DFT results

monoclinic Sr2CaWO6 [C2/m, #12] was studied in r2SCAN-L (remark: doubtful), where its direction-averaged hole mass mh (harmonic mean) equals 3.375 m_0.

cubic ZrIrCoAl [F-43m, #216] (+2.4% (001) biaxial strain) was studied in DFT (PBEsol), where its near-Fermi-level density of states (DOS, window half-width ≈ 0.2 eV) equals 0.420 states/eV per atom, its mean carrier speed at the Fermi energy equals 3.374 10⁵ m/s, its electron spin polarization in an energy window around EF equals 46.19 %, its maximum atom-resolved spin moment equals 0.950 Bohr magnetons, its strain energy equals 13.12 meV/atom and its average in-plane normal stress (+ tensile, − compressive) equals 5.885 GPa.

Within DFT (PBEsol), SrPtH4 [Immm] is found to have a polycrystalline shear wave velocity of 1.727 km/s and a ΘD (elastic) of 252.4 K.

Within OFR2, TiZrCN [R3m] (on the lattice of HfZrCN) is found to have a near-Fermi-level density of states (DOS, window half-width ≈ 0.2 eV) of 0.346 states/eV per atom and a mean carrier speed at the Fermi energy of 5.943 10⁵ m/s.

RbBiTe2 [R-3m] was studied in vdW-DF2 (remark: without LO-TO splitting), where its highest phonon wavenumber at q = 0 (without LO–TO splitting) equals 110 cm^-1.

Mo2Al [P63/mmc] was studied in SevenNet-l3i5 (machine-learned potential), where its formation energy equals 0.03 eV/atom.

Within r2SCAN+D3(BJ), monoclinic Hf3S2Se2Te2 [C2/m, #12] is found to have a mean interatomic distance between hafnium and its 6 nearest neighbouring atoms of 2.697 Å.

cubic ZrCoPtZn [F-43m, #216] (lattice fixed to that of ZrCoNiZn) was studied in HSE06 hybrid DFT, where its lowest optical-branch frequency at the BZ center (negative for an imaginary mode) equals 185.1 cm^-1.